Q: What does r2SCAN give for Mg₆SnO₈ (#225)?
A: The calculated minimum direct band gap is 4.668 eV.